DFT results

According to MACE-MPA-0 (machine-learned potential), Hg4MgS4Se (Imm2) has an average volume per atom of 27.1 Å3/atom.

At the DD-PBE0 level, Sc2In3GaN6 (C2/m) (remark: doubtful: the cell's symmetry or starting geometry may have kept it from a lower structure) shows a calculated widest band gap in the vicinity of the Fermi level of 1.197 eV and a calculated gap between the highest occupied and lowest unoccupied levels of 1.197 eV.

According to WC, TlCdZnAgS4 (I-4) has a conduction-band effective mass of 0.06 m_e.

At the r²SCAN level, a neutral Sn vacancy in CdSnAs2 (P-4m2) (32-atom cell, from the pure elements) (remark: doubtful) shows a ΔEf of 3.27 eV.

At the r²SCAN level, Au substituting for Cu in CuFeCoGe2 (P2/c) (1 in 6) shows a substitution energy E_sub of 0.68 eV.

According to HSE, a (10-11)-oriented surface of Sn4Ti6Y (R-3m) (film thickness 9.6 Å) has a density of electronic states g(E) within roughly 0.2 eV on either side of the Fermi level of 0.643 states/eV per atom.

According to PET-OMAD-S (machine-learned potential), the point defect Ge_As in SnAu2Ba2As (P-6m2) (site fraction 1/4) has a substitution energy E_sub of 0.62 eV.

At the HSE12s level, NbGeTe4 (Cmc2_1) shows a density of electronic states g(E) within roughly 0.4 eV on either side of the Fermi level of 0.361 states/eV per atom.

According to GGA-PBEsol, the point defect Mo_Co in L10 PtCo (P4/mmm) (site fraction 1/16) has a lattice parameter a of 2.660 Å, a unit cell dimension c of 3.694 Å, an average of the 12 shortest interatomic distances from the doping site of 2.659 Å and a volume change per atom of 0.900 %.

At the PET-OMat-S (machine-learned potential) level, a neutral Sb-on-Pd antisite (site 1 of 4) in Cr2Pd9Sb (P4/mmm) (24-atom cell, from the pure elements) shows a ΔEf of 2.06 eV.

According to HSE, the point defect Au_Zn in ZnNi6Ta (P-6m2) (site fraction 1/6) has a substitution energy E_sub of 1.29 eV.

At the GGA-PBEsol level, a (110)-oriented surface of Sc5SiS4 (I4/m) (film thickness 5.8 Å) shows a surface energy of 0.98 J/m^2.